* amorphous phase of In-Ga-Zn-O with 4:2:3 cation stoichiometry, O atom (bonded to 4 In at 2.08 to 2.19 Å), defect-free, quenched sample 2: LAK on r²SCAN geometries (remark: such values missed their lab check; a learned potential made the glass) ¹⁷O quadrupole coupling constant (C_Q) 1.05 MHz
* low-density amorphous InGaZnO4 (5.24 g/cm³), O atom (bonded to 3 In at 2.06 to 2.11 Å), defect-free, quenched sample 6: LAK on r²SCAN geometries (remark: such values missed their lab check; a learned potential made the glass) ¹⁷O quadrupole coupling constant (C_Q) 4.47 MHz
* amorphous In-Ga-Zn oxide (In:Ga:Zn = 4:1:1), O atom (neighbours Ga at 1.79 Å (which has 4 O), In at 2.08 Å (5 O), In at 2.17 Å (6 O); 2.7 Å from the defect) at an O vacancy holding one H (charge +1; as H on metal; the missing O was bonded to 2 In and 1 Ga; nearest metals In at 2.0 Å, In at 2.2 Å, Ga at 2.9 Å, In at 3.3 Å and In at 3.9 Å): DFT (r2SCAN) (remark: such values missed their lab check; a learned potential made the glass; includes a lasting rearrangement of the glass) ¹⁷O quadrupole coupling constant (C_Q) -3.85 MHz, quadrupolar asymmetry parameter ηQ 0.66
* In-Zn-O in the amorphous phase (In:Zn at. ratio 1:3), O atom (bonded to 1 In and 3 Zn at 1.99 to 2.22 Å), defect-free, quenched sample 3: DFT (r2SCAN) (remark: such values missed their lab check; a learned potential made the glass) ¹⁷O quadrupole coupling constant (C_Q) -1.65 MHz, quadrupolar asymmetry parameter ηQ 0.10
* amorphous In-Ga-Zn oxide (In:Ga:Zn = 2:2:1), O atom (bonded to 3 Ga at 1.82 to 2.16 Å), defect-free, quenched sample 7: LAK on r²SCAN geometries (remark: such values missed their lab check; a learned potential made the glass) ¹⁷O quadrupole coupling constant (C_Q) 4.47 MHz
* amorphous phase of In-Ga-Zn-O with 2:1:2 cation stoichiometry, O atom (bonded to 4 In; 2.57 Å from the defect) at interstitial H (charge -1; as H on metal; nearest metals Ga at 1.7 Å, In at 1.9 Å, In at 3.0 Å, Ga at 3.0 Å and In at 3.2 Å): HSE06 on r²SCAN geometries (remark: such values missed their lab check; a learned potential made the glass; usually not the lowest form at this charge) ¹⁷O quadrupole coupling constant (C_Q) -2.00 MHz
* amorphous phase of In-Ga-Zn-O with 1:1:4 cation stoichiometry, O atom (bonded to 2 Ga and 1 Zn; 3.25 Å from the defect) at an O vacancy (charge +2; the missing O was bonded to 1 In, 1 Ga and 2 Zn; nearest metals Zn at 1.7 Å, Zn at 2.1 Å, Ga at 2.3 Å, In at 2.7 Å and Zn at 3.1 Å): DFT (r2SCAN) (remark: such values missed their lab check; a learned potential made the glass) ¹⁷O quadrupole coupling constant (C_Q) 5.41 MHz, quadrupolar asymmetry parameter ηQ 0.54
* glassy Ga2O3, O atom (bonded to 3 Ga at 1.83 to 1.92 Å), defect-free, quenched sample 2: DFT (r2SCAN) (remark: such values missed their lab check; a learned potential made the glass) ¹⁷O quadrupole coupling constant (C_Q) 5.20 MHz, quadrupolar asymmetry parameter ηQ 0.62